Simulation summary

V3Si/Si(111) contact, with segregated La / r2SCAN meta-GGA / interfacial energy σ: 0.29 J/m²
NiAs/InAlP2(001) contact / r2SCAN meta-GGA / interfacial energy σ: 0.81 J/m²
Nb3Sn/ZnTe(001) contact / r2SCAN meta-GGA / interfacial energy σ: 0.82 J/m²
Sc3Si5 on Si(111), with segregated Se / r2SCAN meta-GGA / interfacial energy σ: 0.48 J/m²
ReSi/diamond(110) contact / r2SCAN meta-GGA / interfacial energy σ: 4.16 J/m²
ZrRu/BAs(001) contact / r2SCAN meta-GGA / interfacial energy σ: 0.92 J/m²
RuSb/Ge(111) contact / r2SCAN meta-GGA / interfacial energy σ: 0.37 J/m²
Ca5Au3/CdS(10-10) contact / r2SCAN meta-GGA / interfacial energy σ: -2.27 J/m²
Pd5B2 on 3C-SiC(110) / r2SCAN meta-GGA / interfacial energy σ: 1.66 J/m²
La5Si3 on Si(111), with segregated Ga / r2SCAN meta-GGA / interfacial energy σ: -0.15 J/m²
Ti3Sb/3C-SiC(110) contact / r2SCAN meta-GGA / interfacial energy σ: 0.86 J/m²
AuSn on GaAs(110) / r2SCAN meta-GGA / interfacial energy σ: 0.69 J/m²